Simulation summary

* amorphous HfO2 with no terminating surface groups, HfCl4 adsorbed on a full inhibitor layer of aniline (bound by aniline → C6H6N* + H*; 1.7 per nm²), at a gas pressure of 10 Pa, in a 1.19 nm² simulation cell: transition-state theory on optB88-vdW//r²SCAN+rVV10 (remark: not checked against measurements; one patch of a glass that a learned potential made; with estimated vibrations) log10 of the equilibrium fractional coverage by the intact molecule, ignoring reactions (250 °C) 0.0
* amorphous SiO2 with 4.1 OH per 100 Å² of surface, MoO2Cl2 adsorbed on a full inhibitor layer of octylphosphonic acid (bound by OctPO3H2 + OH* → PC8H18O3* + H2O; 4.1 per nm²), at a gas pressure of 10 Pa, in a 1.45 nm² simulation cell: transition-state theory on r²SCAN+rVV10 (remark: not checked against measurements; one patch of a glass that a learned potential made; the slab has a lower form; with estimated vibrations) log10 of the equilibrium fractional coverage by the intact molecule, ignoring reactions (400 °C) -9.4
* amorphous InGaZnO4 with 6.9 OH per nm², tetrakis(tert-butoxo)hafnium adsorbed, 2.33 nm² cell, gas at 10 Pa: transition-state theory on optB88-vdW//r²SCAN+rVV10 (remark: not checked against measurements; includes a rearrangement of the surface; one patch of a glass that a learned potential made; the adsorbed molecule has a nearly broken bond; the slab has a lower form) log10 of the equilibrium fractional coverage by the intact molecule, ignoring reactions (250 °C) 0.0
* clean TiN(100) surface, RuO4 adsorbed on a full inhibitor layer of diethyl sulfide (bound by Et2S → C2H5S* + C2H5*; 2.2 per nm²), at a gas pressure of 10 Pa, in a 1.78 nm² simulation cell: transition-state theory on rev-vdW-DF2//r²SCAN+rVV10 (remark: not checked against measurements; its electronic state is in doubt; with estimated vibrations) log10 of the equilibrium fractional coverage by the intact molecule, ignoring reactions (250 °C) 0.0
* clean Cu(111) surface, SiH3(NSi2H6) adsorbed on a full inhibitor layer of butanethiol (bound by BuSH → C4H9S* + ½ H2; 6.1 per nm²), at a gas pressure of 10 Pa, in a 1.48 nm² simulation cell: transition-state theory on optB88-vdW//r²SCAN+rVV10 (remark: not checked against measurements; with estimated vibrations) log10 of the equilibrium fractional coverage by the intact molecule, ignoring reactions (250 °C) -8.1
* clean Ru(0001) surface, bis(cyclopentadienyl)cobalt adsorbed on a full inhibitor layer of aniline (bound by aniline → C6H6N* + ½ H2; 1.9 per nm²), at a gas pressure of 10 Pa, in a 1.57 nm² simulation cell: transition-state theory on optB88-vdW//r²SCAN+rVV10 (remark: not checked against measurements; with estimated vibrations) log10 of the equilibrium fractional coverage by the intact molecule, ignoring reactions (250 °C) -2.4
* amorphous MoO3 surface bearing 4.1 OH groups per square nanometer, a model of the native oxide on Mo metal, tetrakis(dimethylamido)hafnium adsorbed on a full inhibitor layer of butylphosphonic acid (bound by BuPO3H2 + OH* → PC4H10O3* + H2O; 3.4 per nm²), less one molecule per cell,, at a gas pressure of 10 Pa, in a 1.46 nm² simulation cell: transition-state theory on r²SCAN+rVV10 (remark: not checked against measurements; may be too low, as electrons probably enter the slab's coarsely sampled conduction band; one patch of a glass that a learned potential made; the reference layer relaxed to a lower form; with estimated vibrations) log10 of the equilibrium fractional coverage by the intact molecule, ignoring reactions (250 °C) 0.0
* bare W(110), WF6 adsorbed on a full inhibitor layer of aniline (bound by aniline → C6H6N* + ½ H2; 2.7 per nm²), 1.48 nm² cell, gas at 10 Pa: transition-state theory on r²SCAN+rVV10 (remark: not checked against measurements; the adsorbed precursor is ionized, so this holds only at about one per cell; with estimated vibrations) log10 of the equilibrium fractional coverage by the intact molecule, ignoring reactions (400 °C) -3.5
* amorphous Si3N4 with 4.3 NH2 and 4.3 NH per nm², bis(ethylcyclopentadienyl)ruthenium adsorbed on a full inhibitor layer of 1,2-ethanedithiol (bound by ethanedithiol + NH2* → C2H5S2* + NH3; 3.4 per nm²), less one molecule per cell,, 1.16 nm² cell, gas at 10 Pa: transition-state theory on rev-vdW-DF2//r²SCAN+rVV10 (remark: not checked against measurements; one patch of a glass that a learned potential made; the reference layer relaxed to a lower form; the slab has a lower form; with estimated vibrations) log10 of the equilibrium fractional coverage by the intact molecule, ignoring reactions (250 °C) -7.6
* clean Ge(100)-p(2×2) with buckled dimers, (tert-butyl)phosphine adsorbed, at a gas pressure of 10 Pa, in a 1.28 nm² simulation cell: transition-state theory on r²SCAN+rVV10 log10 of the equilibrium fractional coverage by the intact molecule, ignoring reactions (250 °C) 0.0
* disordered RuO2 layer on Ru(0001), with 3.8 OH per nm² (a model of ruthenium's native oxide), carrying the product of O-H* + MoF6 → O-MoF5* + HF, H2 adsorbed, at a gas pressure of 10 Pa, in a 1.57 nm² simulation cell: transition-state theory on r²SCAN+rVV10 (remark: not checked against measurements; one patch of a glass that a learned potential made; the precursor's own reaction is doubtful) log10 of the equilibrium fractional coverage by the intact molecule, ignoring reactions (250 °C) -7.8
* bare cubic TaN(100), distorted, pentakis(dimethylamido)tantalum adsorbed on a full inhibitor layer of bis(dimethylamino)dimethylsilane (bound by SiMe2(NMe2)2 → SiC4H12N* + C2H6N*; 1.3 per nm²), 1.54 nm² cell, gas at 10 Pa: transition-state theory on rev-vdW-DF2//r²SCAN+rVV10 (remark: not checked against measurements; its electronic state is in doubt; the ideal slab's distortion is peculiar to this cell; with estimated vibrations) log10 of the equilibrium fractional coverage by the intact molecule, ignoring reactions (250 °C) -9.4
* amorphous Al2O3 with 7.2 OH per nm², carrying the product of O-H* + CoCp(CO)2 → O-Co(CO)2* + CpH, H2 adsorbed, 1.11 nm² cell, gas at 10 Pa: transition-state theory on optB88-vdW//r²SCAN+rVV10 (remark: not checked against measurements; one patch of a glass that a learned potential made; the slab has a lower form) log10 of the equilibrium fractional coverage by the intact molecule, ignoring reactions (250 °C) -8.1
* bare Mo(110), MoCl5 adsorbed on a full inhibitor layer of hexanethiol (bound by HexSH → C6H13S* + ½ H2; 5.9 per nm²), less one molecule per cell,, 1.54 nm² cell, gas at 10 Pa: transition-state theory on r²SCAN+rVV10 (remark: not checked against measurements; it binds more strongly between the inhibitors; the adsorbed precursor is ionized, so this holds only at about one per cell; the reference layer relaxed to a lower form; with estimated vibrations) log10 of the equilibrium fractional coverage by the intact molecule, ignoring reactions (400 °C) -0.5
* OH-covered wurtzite CoO(0001) (5.7 bridging OH/nm²) as a model for the native oxide on Co, tetrakis(dimethylamido)hafnium adsorbed on a full inhibitor layer of (dimethylamino)trimethylsilane (bound by SiMe3(NMe2) + H* → SiC3H9* + C2H7N; 2.8 per nm²), at a gas pressure of 10 Pa, in a 1.40 nm² simulation cell: transition-state theory on optB88-vdW//r²SCAN+rVV10 (remark: not checked against measurements; this method nearly closes the oxide's gap; with estimated vibrations) log10 of the equilibrium fractional coverage by the intact molecule, ignoring reactions (250 °C) -8.5
* a-WO3 surface (4.1 OH nm⁻²) representing the native oxide of tungsten, H2 adsorbed on a full inhibitor layer of butylphosphonic acid (bound by BuPO3H2 + OH* → PC4H10O3* + H2O; 1.4 per nm²), at a gas pressure of 10 Pa, in a 1.46 nm² simulation cell: transition-state theory on rev-vdW-DF2//r²SCAN+rVV10 (remark: r2SCAN+rVV10 missed its lab check on layers' densities and losses; one patch of a glass that a learned potential made) log10 of the equilibrium fractional coverage by the intact molecule, ignoring reactions (250 °C) -8.2
* a-Ta2O5 with 4.7 OH nm⁻², bearing O-Ru(C5H5)(CO)2* from O-H* + CpRu(CO)2Et → O-Ru(C5H5)(CO)2* + C2H6, H2 adsorbed, at a gas pressure of 10 Pa, in a 1.27 nm² simulation cell: transition-state theory on optB88-vdW//r²SCAN+rVV10 (remark: not checked against measurements; one patch of a glass that a learned potential made; the slab has a lower form) log10 of the equilibrium fractional coverage by the intact molecule, ignoring reactions (250 °C) -7.7
* rutile SnO2(110) terminated by 4.7 terminal and 4.7 bridging OH groups per nm², tetrakis(dimethylamido)hafnium adsorbed on a full inhibitor layer of (dimethylamino)trimethylsilane (bound by SiMe3(NMe2) + H* → SiC3H9* + C2H7N; 2.3 per nm²), less one molecule per cell,, at a gas pressure of 10 Pa, in a 1.29 nm² simulation cell: transition-state theory on HSE06-D3(BJ)//r²SCAN+rVV10 (remark: not checked against measurements; sensitive to the slab's thickness; with estimated vibrations) log10 of the equilibrium fractional coverage by the intact molecule, ignoring reactions (250 °C) -5.1
* hydroxylated m-ZrO2(-111) with 4.5 × 10¹⁴ bridging OH/cm², (benzene)(1,3-cyclohexadiene)ruthenium adsorbed, at a gas pressure of 10 Pa, in a 1.33 nm² simulation cell: transition-state theory on rev-vdW-DF2//r²SCAN+rVV10 (remark: not checked against measurements) log10 of the equilibrium fractional coverage by the intact molecule, ignoring reactions (250 °C) -7.6
* Si(100)-(2×1), with one H on each dimer atom, carrying the product of Si-H* + MoO2Cl2 → Si-MoO2Cl* + HCl (with one of its O inserted into a bond of the surface), H2 adsorbed, at a gas pressure of 10 Pa, in a 1.18 nm² simulation cell: transition-state theory on r²SCAN+rVV10 (remark: not checked against measurements; a structure isn't fully relaxed; the precursor's own reaction is doubtful) log10 of the equilibrium fractional coverage by the intact molecule, ignoring reactions (250 °C) -9.1